Simulation summary

According to HSE06@PBE, the (11-20) surface of MgBe2As2 (P-3m1) (3.8 Å film) has an ionization potential (IP) of 5.67 eV.